crystal  symmetry  case  method  remark  result
TiWSn$_{2}$  C2/m  -  r2SCAN  -  magnetization M 0.00 Bohr magnetons per atom
GaTi4SbO12  P21212  -  r²SCANh  -  magnetization M 0.00 Bohr magnetons per atom
Fe$_{8}$CoRuRh$_{6}$  Pm-3m  -  r2SCAN  -  shear modulus 101 GPa; E-modulus 261 GPa
C$_{42}$H$_{22}$O$_{2}$N$_{6}$S$_{8}$  P-1  -  HSE06+D3  -  magnetization M 0.00 Bohr magnetons per atom
ScMn$_{2}$GaGe  I4mm  double counting: fixed, kelvin: 600  r²SCAN+DMFT at 600 K with a fixed double counting  -  magnetic-ion character at the poorer band edge in DMFT, set to 0 if gapless or if a wide band determines the gap 0.00 %
Li$_{3}$Ni$_{5}$OF$_{11}$  P1  -  r²SCAN+U  -  mean atomic volume 10.3 Å3/atom
damiaoite (PtIn$_{2}$)  -  -  derived from ABINIT (r²SCAN) and from the RPA on formation and cohesion (on r²SCAN's orbitals)  -  shift in formation energy E$_{f}$ on going from DFT to RPA 0.07 eV atom⁻¹
Y$_{2}$ZnNiSe$_{5}$  P-4m2  -  r²SCAN+rVV10  -  crystallographic density D$_{x}$ 5.56 g/cm^3; decomposition energy (negative if stable) 62 meV atom⁻¹; cohesive energy E$_{c}$ 4.62 eV atom⁻¹; DOS at the Fermi level 0.21 per eV per atom
Y$_{2}$CdS$_{4}$ (001) surface  I-4m2  -  r²SCAN+rVV10  -  ionization potential 6.16 eV
TlAgHg2Si2O2F12  P1  (111) surface  r2SCAN  may be polar  surface energy σ 0.41 J m⁻²
GeSe$_{3}$  C2/m  -  r²SCAN+rVV10  -  max. atomic moment 0.38 Bohr magnetons; magnetization 0.00 T; energetic preference for ferromagnetism over the lowest-lying alternative ordering -4 meV per magnetic atom
BeHf$_{2}$O$_{4}$  I4/mmm  -  PBEsol  -  enthalpy of formation -2.47 eV atom⁻¹